Calculated properties

A15 V3Au, uniaxially strained by +1% along [110] / DFT-LDA / electronic DOS in a window of about ±0.2 eV centered on the Fermi energy: 1.804 states/eV per atom
NbTe2 (Fmm2) / DFT-LDA / electronic DOS in a window of about ±0.2 eV centered on the Fermi energy: 0.900 states/eV per atom / Fermi velocity averaged over the Fermi surface: 2.552 10⁵ m/s
rhombohedral Mg2LuWO6 (R3) / GGA-PBEsol / electronic DOS in a window of about ±0.2 eV centered on the Fermi energy: 0.754 states/eV per atom
trigonal Sn3S3Se2Te (P3m1), (0001) in-plane biaxial strain of -1.6% / r²SCAN+D3(BJ) (remark: doubtful: the average over energy may be far from the value at the Fermi level itself, and can even change the other way) / electronic DOS in a window of about ±0.2 eV centered on the Fermi energy: 0.137 states/eV per atom